Relaxed structures from a DFT study of Mo on Si's site at the Si core of the 90° Shockley partial in SiC (F-43m)

They can include metastable forms and reference structures, such as a clean host or a free molecule. Learned potentials proposed many of the starting structures, and made any amorphous part.

The defect in the dipole's cell (C288MoSi287, net moment 2 μB), relaxed in r2SCAN:
576
Lattice="15.0888 -15.1411 0.0158 16.9147 15.1411 -0.0209 0 0 12.3218" pbc="T T T"
Si 13.837 -9.778 0.009
C 8.442 -7.884 0.016
Si 15.608 -7.254 0.005
C 15.644 -5.363 0.004
C 20.927 -5.38 0.005
Si 22.699 -4.784 0.022
Si 6.593 -4.71 0.009
Si 17.432 -4.734 0.002
C 22.753 -2.899 0.023
C 27.846 -2.915 0.006
C 6.511 -2.829 0.005
Si 2.877 -2.197 0.01
C 2.627 -0.308 0.022
C 14.288 -0.312 -0.003
Si 6.037 0.359 0.042
C 16.276 2.212 -0.004
C 27.269 2.158 0.004
C 5.872 2.26 0
C 11.069 2.352 -0.006
Si 18.079 2.842 -0.007
Si 29.045 2.829 -0.008
Si 12.824 2.901 -0.001
C 18.152 4.732 -0.001
C 23.549 4.681 0.028
C 12.868 4.768 0.005
Si 25.351 5.329 0.004
Si 9.346 5.399 -0.008
Si 14.631 5.38 0.002
Si 19.949 5.353 0.004
C 19.964 7.25 0.001
C 9.341 7.251 -0.001
C 14.637 7.257 0.005
Si 11.106 7.858 0.02
Si 16.401 7.889 -0.001
Si 21.752 7.882 0.006
C 11.082 9.719 0.047
C 16.363 9.776 -0.005
C 21.725 9.78 -0.004
Si 12.828 10.358 0.005
Si 18.127 10.409 -0.008
C 18.031 12.299 -0.016
Si 14.471 12.909 -0.019
C 7.751 -0.379 0.063
Si 10.889 0.509 0.102
Si 23.544 2.756 0.064
Si 24.523 -2.322 0.169
C 25.057 -0.499 0.605
Si 8.791 0.505 1.249
C 26.591 -0.492 1.315
C 13.053 -12.935 1.545
Si 14.815 -12.296 1.549
C 14.739 -10.406 1.548
C 20.028 -10.362 1.536
Si 16.507 -9.772 1.547
C 11.13 -7.888 1.546
C 16.491 -7.885 1.545
C 21.773 -7.872 1.543
Si 12.93 -7.254 1.546
Si 18.262 -7.251 1.544
C 12.965 -5.352 1.545
C 18.292 -5.369 1.543
C 7.549 -5.304 1.547
Si 20.066 -4.752 1.545
Si 9.37 -4.676 1.517
Si 14.771 -4.729 1.544
C 20.149 -2.868 1.538
C 9.418 -2.758 1.47
C 14.877 -2.836 1.543
Si 11.333 -2.154 1.524
Si 16.695 -2.204 1.537
C 22.171 -0.381 1.488
C 16.935 -0.318 1.522
Si 13.489 0.332 1.548
Si 18.76 0.311 1.496
Si 30.175 0.312 1.508
C 3.254 2.23 1.537
C 13.646 2.222 1.539
C 18.96 2.199 1.526
C 8.448 2.327 1.49
Si 20.795 2.804 1.532
Si 4.975 2.908 1.525
Si 15.425 2.851 1.539
Si 10.202 2.952 1.532
C 15.495 4.737 1.542
C 20.846 4.708 1.542
C 26.244 4.665 1.538
C 10.22 4.8 1.541
Si 6.692 5.415 1.52
Si 11.991 5.384 1.545
Si 17.275 5.368 1.54
C 22.666 7.249 1.549
C 17.29 7.259 1.54
Si 13.748 7.875 1.547
Si 19.07 7.89 1.54
C 13.713 9.751 1.548
C 19.038 9.785 1.535
Si 15.462 10.396 1.536
Si 20.818 10.428 1.535
C 15.37 12.282 1.522
Si 17.109 12.93 1.522
C 16.89 14.822 1.514
Si 11.132 -9.805 1.551
Si 23.545 -7.288 1.552
Si 7.544 -7.235 1.559
C 23.541 -5.441 1.559
Si 25.291 -4.835 1.625
C 3.819 -2.818 1.557
Si 21.924 -2.271 1.553
Si 26.965 -2.328 1.554
Si 5.6 -2.142 1.566
C 5.288 -0.256 1.624
C 11.731 -0.292 1.57
Si 3.463 0.343 1.57
Si 26.27 2.726 1.551
Si 22.654 5.327 1.567
C 11.989 7.246 1.556
C 25.263 -2.993 1.715
C 24.384 2.107 1.656
Si 23.92 0.233 1.868
C 9.127 -0.279 2.936
Si 8.607 -2.108 3.032
C 29.28 -0.336 3.009
Si 21.34 0.269 3.017
Si 27.402 0.265 2.962
Si 7.573 2.957 3.03
C 7.577 4.809 3.05
C 15.712 -12.926 3.09
Si 17.46 -12.285 3.095
C 12.051 -10.424 3.088
C 17.393 -10.401 3.089
Si 13.835 -9.783 3.087
Si 19.147 -9.758 3.085
C 8.443 -7.888 3.096
C 13.823 -7.887 3.085
C 19.13 -7.886 3.085
Si 15.608 -7.256 3.085
Si 20.893 -7.268 3.084
Si 10.238 -7.237 3.085
C 15.645 -5.366 3.083
C 20.902 -5.412 3.086
C 10.26 -5.313 3.075
Si 22.668 -4.843 3.092
Si 12.081 -4.706 3.085
Si 17.431 -4.735 3.082
Si 6.652 -4.638 3.091
C 22.675 -3.018 3.089
C 27.848 -2.902 3.101
C 12.165 -2.804 3.092
C 17.534 -2.847 3.078
C 6.647 -2.665 3.088
Si 2.861 -2.199 3.088
Si 14.024 -2.191 3.086
Si 19.325 -2.223 3.076
C 2.609 -0.308 3.091
C 14.291 -0.307 3.1
C 19.546 -0.335 3.054
Si 0.816 0.322 3.072
Si 16.102 0.324 3.079
Si 10.883 0.352 3.1
C 11.02 2.241 3.063
C 16.285 2.212 3.075
C 21.658 2.157 3.095
C 27.244 2.163 3.064
C 5.819 2.356 3.073
Si 18.087 2.841 3.071
Si 29.033 2.818 3.059
Si 12.793 2.858 3.077
C 12.848 4.738 3.084
C 18.159 4.735 3.077
C 23.546 4.68 3.128
Si 25.352 5.325 3.086
Si 9.341 5.404 3.076
Si 14.619 5.365 3.082
Si 19.957 5.358 3.081
C 14.629 7.246 3.085
C 9.337 7.256 3.083
C 19.976 7.264 3.079
Si 11.107 7.85 3.102
Si 16.396 7.883 3.08
Si 21.771 7.904 3.084
C 11.09 9.701 3.129
C 16.358 9.77 3.076
C 21.762 9.828 3.075
Si 12.826 10.359 3.094
Si 18.122 10.406 3.073
C 18.022 12.294 3.064
Si 14.465 12.917 3.055
Si 6.003 0.502 3.206
Si 23.533 2.757 3.185
Si 24.356 -2.347 3.267
C 23.844 -0.513 3.731
Si 8.101 0.512 4.245
C 22.304 -0.501 4.404
C 26.734 -0.38 4.547
C 13.037 -12.939 4.623
Si 14.807 -12.301 4.629
C 14.734 -10.41 4.629
C 20.027 -10.362 4.634
Si 11.151 -9.785 4.629
Si 16.503 -9.774 4.629
C 11.142 -7.879 4.623
C 16.487 -7.887 4.627
C 21.776 -7.876 4.624
Si 18.257 -7.254 4.625
Si 23.545 -7.281 4.638
Si 7.544 -7.235 4.635
Si 12.935 -7.25 4.624
C 12.972 -5.352 4.621
C 18.286 -5.375 4.624
C 23.543 -5.426 4.645
C 7.55 -5.303 4.631
Si 20.059 -4.765 4.624
Si 9.367 -4.67 4.624
Si 14.775 -4.729 4.623
C 20.134 -2.891 4.62
C 3.805 -2.832 4.622
C 14.884 -2.84 4.621
C 9.408 -2.741 4.622
Si 21.906 -2.328 4.611
Si 26.959 -2.272 4.631
Si 11.301 -2.154 4.649
Si 16.697 -2.204 4.619
Si 5.573 -2.145 4.625
C 16.936 -0.318 4.617
Si 3.414 0.334 4.645
Si 13.447 0.34 4.644
Si 18.741 0.315 4.6
Si 30.152 0.309 4.571
C 3.251 2.229 4.623
C 13.641 2.223 4.619
C 18.948 2.205 4.615
C 8.437 2.322 4.555
Si 15.425 2.848 4.616
Si 20.775 2.819 4.62
Si 26.34 2.806 4.636
Si 4.975 2.91 4.623
Si 10.194 2.905 4.599
C 15.494 4.736 4.62
C 20.839 4.719 4.626
C 26.28 4.709 4.621
C 10.215 4.771 4.609
Si 22.647 5.339 4.648
Si 6.695 5.405 4.599
Si 11.984 5.373 4.626
Si 17.275 5.365 4.618
C 11.986 7.238 4.638
C 17.289 7.256 4.619
C 22.664 7.257 4.629
Si 13.747 7.868 4.626
Si 19.069 7.886 4.619
C 13.715 9.742 4.627
C 19.036 9.779 4.612
Si 15.461 10.396 4.615
Si 20.814 10.421 4.612
C 15.368 12.286 4.601
Si 17.108 12.931 4.601
C 16.885 14.824 4.586
Si 25.3 -4.825 4.683
C 25.277 -2.973 4.739
C 5.158 -0.282 4.676
C 11.603 -0.271 4.687
C 24.558 2.141 4.74
Si 24.988 0.259 4.953
C 7.81 -0.295 5.931
Si 21.513 0.26 6.047
C 10.274 -5.339 6.148
Si 8.315 -2.148 6.086
C 19.633 -0.337 6.101
C 29.36 -0.339 6.127
Si 27.567 0.263 6.081
C 21.69 2.157 6.137
C 5.874 2.255 6.145
Si 7.587 2.937 6.105
C 7.578 4.793 6.13
Si 9.343 5.39 6.148
C 18.029 12.298 6.145
Si 14.47 12.908 6.143
C 15.708 -12.927 6.171
Si 17.458 -12.286 6.174
C 12.054 -10.416 6.172
C 17.394 -10.398 6.17
Si 13.837 -9.779 6.171
Si 19.147 -9.743 6.166
C 8.443 -7.886 6.176
C 13.823 -7.883 6.168
C 19.136 -7.869 6.165
Si 15.607 -7.254 6.167
Si 20.905 -7.252 6.164
Si 10.242 -7.247 6.163
C 15.644 -5.363 6.166
C 20.926 -5.379 6.167
Si 22.699 -4.785 6.183
Si 6.599 -4.7 6.169
Si 12.089 -4.717 6.162
Si 17.431 -4.734 6.164
C 22.752 -2.899 6.184
C 27.845 -2.916 6.167
C 6.521 -2.81 6.161
C 12.194 -2.824 6.161
C 17.537 -2.844 6.16
Si 2.873 -2.196 6.171
Si 14.033 -2.197 6.162
Si 19.336 -2.22 6.152
C 2.617 -0.309 6.195
C 14.299 -0.313 6.163
Si 0.811 0.321 6.166
Si 16.095 0.323 6.151
Si 6.045 0.357 6.171
C 16.279 2.212 6.158
C 27.268 2.157 6.166
C 11.077 2.352 6.15
Si 18.08 2.843 6.154
Si 23.544 2.756 6.225
Si 29.044 2.829 6.155
Si 12.828 2.902 6.158
C 18.154 4.733 6.16
C 23.549 4.681 6.188
C 12.869 4.768 6.165
Si 25.352 5.329 6.164
Si 14.631 5.38 6.162
Si 19.95 5.354 6.164
C 9.339 7.244 6.158
C 14.636 7.257 6.166
C 19.966 7.252 6.162
Si 11.103 7.854 6.18
Si 16.4 7.889 6.16
Si 21.755 7.885 6.166
C 11.081 9.716 6.207
C 16.362 9.775 6.156
C 21.729 9.786 6.155
Si 12.827 10.356 6.166
Si 18.127 10.409 6.152
Si 24.522 -2.323 6.33
Si 10.924 0.505 6.274
C 25.056 -0.499 6.766
Si 8.815 0.497 7.261
C 26.59 -0.493 7.476
C 9.403 -2.762 7.596
C 22.171 -0.381 7.649
C 8.456 2.313 7.621
C 13.054 -12.935 7.708
Si 14.816 -12.296 7.712
C 14.739 -10.406 7.71
C 20.033 -10.37 7.694
Si 11.131 -9.805 7.713
Si 16.507 -9.772 7.71
C 11.13 -7.888 7.709
C 16.491 -7.885 7.707
C 21.775 -7.88 7.699
Si 12.929 -7.254 7.709
Si 18.262 -7.251 7.706
Si 23.545 -7.291 7.711
Si 7.543 -7.238 7.717
C 12.965 -5.353 7.708
C 18.292 -5.369 7.705
C 23.541 -5.443 7.719
C 7.546 -5.309 7.704
Si 20.066 -4.753 7.707
Si 9.364 -4.677 7.663
Si 14.771 -4.729 7.707
C 20.149 -2.868 7.7
C 3.822 -2.816 7.714
C 14.878 -2.837 7.707
Si 21.923 -2.271 7.714
Si 26.965 -2.328 7.715
Si 5.607 -2.151 7.722
Si 16.695 -2.204 7.699
Si 11.326 -2.149 7.684
C 11.75 -0.291 7.737
C 16.938 -0.318 7.686
Si 3.49 0.341 7.726
Si 13.498 0.332 7.714
Si 18.761 0.311 7.658
Si 30.175 0.312 7.672
C 3.263 2.227 7.694
C 13.648 2.223 7.7
C 18.961 2.199 7.688
Si 26.269 2.726 7.712
Si 20.795 2.804 7.693
Si 4.985 2.899 7.678
Si 15.426 2.851 7.7
Si 10.201 2.952 7.681
C 15.496 4.738 7.702
C 20.846 4.708 7.703
C 26.244 4.665 7.699
C 10.22 4.8 7.698
Si 22.653 5.326 7.727
Si 6.698 5.404 7.671
Si 11.99 5.384 7.704
Si 17.275 5.369 7.7
C 11.989 7.246 7.717
C 22.665 7.248 7.709
C 17.29 7.26 7.701
Si 13.748 7.875 7.707
Si 19.07 7.89 7.7
C 13.714 9.751 7.709
C 19.039 9.786 7.695
Si 15.463 10.396 7.696
Si 20.819 10.428 7.694
C 15.371 12.282 7.684
Si 17.11 12.931 7.684
C 16.89 14.822 7.681
Si 25.291 -4.836 7.785
C 5.346 -0.262 7.771
C 24.384 2.107 7.817
C 25.263 -2.994 7.875
Si 23.919 0.233 8.029
C 9.085 -0.336 8.911
Si 27.402 0.265 9.123
C 12.051 -10.423 9.25
C 17.397 -10.403 9.249
Si 13.835 -9.782 9.249
Si 19.152 -9.763 9.244
C 13.823 -7.887 9.247
C 19.133 -7.89 9.245
Si 15.608 -7.256 9.246
Si 20.896 -7.273 9.242
Si 10.235 -7.232 9.246
C 15.645 -5.366 9.245
C 20.903 -5.416 9.246
C 10.253 -5.302 9.233
Si 6.646 -4.653 9.249
Si 12.077 -4.703 9.246
Si 17.431 -4.735 9.244
C 22.675 -3.018 9.249
C 17.534 -2.848 9.24
C 6.635 -2.697 9.242
Si 2.87 -2.199 9.249
Si 14.02 -2.19 9.248
Si 19.325 -2.223 9.237
Si 8.571 -2.133 9.158
C 2.633 -0.308 9.249
C 19.546 -0.335 9.216
C 29.279 -0.336 9.171
Si 0.829 0.323 9.232
Si 16.104 0.324 9.243
Si 21.34 0.269 9.179
Si 10.844 0.357 9.237
C 16.285 2.212 9.237
C 27.244 2.163 9.225
C 5.831 2.339 9.227
C 11.011 2.252 9.221
Si 18.086 2.841 9.233
Si 29.033 2.819 9.221
Si 7.575 2.934 9.176
Si 12.791 2.86 9.234
C 12.849 4.741 9.243
C 18.158 4.735 9.238
C 7.582 4.801 9.201
Si 25.352 5.326 9.247
Si 9.343 5.405 9.233
Si 14.62 5.366 9.241
Si 19.955 5.356 9.242
C 14.63 7.247 9.245
C 9.338 7.258 9.242
C 19.975 7.261 9.24
Si 16.397 7.884 9.24
Si 21.768 7.9 9.245
C 16.36 9.771 9.237
C 21.757 9.821 9.235
Si 18.124 10.407 9.233
C 18.027 12.296 9.225
Si 14.465 12.918 9.216
C 15.719 -12.927 9.25
Si 17.469 -12.287 9.254
C 8.441 -7.888 9.256
Si 22.669 -4.844 9.252
C 27.848 -2.901 9.262
C 12.158 -2.804 9.252
C 14.295 -0.307 9.265
C 21.658 2.156 9.256
Si 23.533 2.756 9.346
C 23.545 4.68 9.289
Si 11.108 7.851 9.262
C 11.091 9.703 9.289
Si 12.827 10.361 9.254
Si 24.356 -2.347 9.427
Si 6.096 0.489 9.355
C 23.844 -0.513 9.892
C 22.304 -0.502 10.564
Mo 8.299 0.462 10.584
C 26.733 -0.38 10.708
Si 30.154 0.309 10.73
C 8.445 2.45 10.744
C 16.891 14.824 10.743
C 13.04 -12.939 10.782
Si 14.81 -12.301 10.788
C 14.735 -10.41 10.789
C 20.035 -10.369 10.793
Si 11.15 -9.782 10.79
Si 16.505 -9.775 10.788
C 11.14 -7.874 10.784
C 16.489 -7.888 10.787
C 21.779 -7.879 10.783
Si 18.259 -7.256 10.784
Si 23.547 -7.28 10.799
Si 7.543 -7.238 10.797
Si 12.934 -7.248 10.785
C 12.969 -5.351 10.781
C 18.287 -5.376 10.784
C 23.544 -5.426 10.805
C 7.545 -5.309 10.791
Si 20.06 -4.766 10.784
Si 25.301 -4.824 10.844
Si 9.356 -4.663 10.786
Si 14.773 -4.729 10.783
C 20.135 -2.892 10.781
C 3.811 -2.832 10.784
C 14.882 -2.84 10.782
C 9.383 -2.716 10.786
Si 21.906 -2.328 10.771
Si 26.959 -2.271 10.792
Si 5.584 -2.157 10.784
Si 11.288 -2.151 10.805
Si 16.696 -2.204 10.78
C 5.214 -0.284 10.827
C 11.576 -0.269 10.834
C 16.937 -0.319 10.779
Si 3.444 0.336 10.798
Si 13.435 0.342 10.799
Si 18.741 0.315 10.762
C 3.262 2.227 10.783
C 13.634 2.224 10.779
C 18.948 2.204 10.777
Si 15.422 2.848 10.776
Si 20.775 2.818 10.781
Si 26.34 2.806 10.797
Si 4.989 2.901 10.783
Si 10.214 2.943 10.766
C 15.493 4.736 10.781
C 20.838 4.718 10.787
C 26.279 4.71 10.782
C 10.23 4.8 10.772
Si 22.646 5.338 10.809
Si 6.702 5.4 10.756
Si 11.994 5.386 10.787
Si 17.274 5.365 10.779
C 11.992 7.248 10.799
C 17.289 7.256 10.78
C 22.662 7.255 10.79
Si 13.751 7.874 10.787
Si 19.069 7.885 10.78
C 13.718 9.746 10.788
C 19.036 9.78 10.773
Si 15.463 10.399 10.776
Si 20.814 10.419 10.774
C 15.371 12.288 10.762
Si 17.111 12.932 10.762
C 25.278 -2.973 10.9
C 24.558 2.141 10.901
Si 24.988 0.259 11.114
Si 21.513 0.259 12.208
Si 27.568 0.264 12.241
C 15.711 -12.927 12.33
Si 17.46 -12.286 12.333
C 12.055 -10.415 12.331
C 17.396 -10.398 12.329
Si 19.15 -9.744 12.324
C 13.823 -7.883 12.327
C 19.138 -7.87 12.324
Si 20.906 -7.253 12.324
Si 10.24 -7.242 12.324
C 10.269 -5.328 12.311
Si 12.087 -4.714 12.321
C 12.188 -2.821 12.317
C 17.537 -2.845 12.32
Si 8.309 -2.176 12.317
Si 14.029 -2.196 12.32
Si 19.336 -2.221 12.312
C 19.633 -0.338 12.262
C 29.361 -0.339 12.285
Si 0.816 0.321 12.319
Si 16.09 0.323 12.31
C 21.69 2.157 12.297
Si 7.575 2.964 12.3
C 7.576 4.814 12.307
